Simulation summary

r2SCAN run on Al substituting for Si at the coincidence interface of Pnma NiSi(010) with Ta-terminated WC-type TaN(0001), areal solute density 1/1.42 nm⁻², commensurate 5:19 surface cells, θ = 7.4°, ε(TaN) = 3.5%, -3% (remark: not checked against measurements; an idealized interface, with no sites tried inside the TaN; the host has moments that may be an artifact; the conductor would break within itself first) finished: substitutional-solute segregation energy to the NiSi fracture surface from bulk NiSi (negative for favorable segregation) = -0.60 eV